DFT results

| formula | symmetry | system | functional | remark | result |
|---|---|---|---|---|---|
| SnNbO4 (tin niobium oxide) | Cm, monoclinic | (20-1) surface | r2SCAN | may be polar | surface energy 0.75 J/m² |
| ZnBe3Se4 (zinc beryllium selenide) | P-43m, cubic | - | r2SCAN+rVV10 | - | binding energy of a hydrogen-like donor 104.6 meV; orbital radius of a hydrogen-like donor 8.4 Å; static permittivity that screens a point charge 8.1 |
| Li32Ta31VO64 (lithium tantalum vanadium oxide) | P-6m2, hexagonal | - | r2SCAN | - | density 9.49 g/cm³; energy above competing phases 0 meV/atom; cohesive energy 6.36 eV/atom |
| intermetallic YCuAl2 | R-3m, rhombohedral | (0001) surface | r2SCAN | - | adsorption energy of whole CH4 in r2SCAN -0.31 eV |
| Ca23CrHf4O32 (calcium chromium hafnium oxide) | P2/m, monoclinic | - | r2SCAN0 | the magnetic order is undecided | net moment 0.07 μB per atom |
| Cd3Ta2O8 (cadmium tantalum oxide) | C2/c, monoclinic | - | r2SCAN | - | bulk modulus 93 GPa |
| Sm3Si6N11 | P4bm | - | HSE06 | 4f levels left out | calculated least direct gap 4.20 eV; calculated band gap with spin-orbit coupling 4.19 eV |
| Ca3WO6 (calcium tungsten oxide) | P21/c, monoclinic | (10-2) surface | r2SCAN | perhaps lowered by a distortion | surface energy 1.14 J/m² |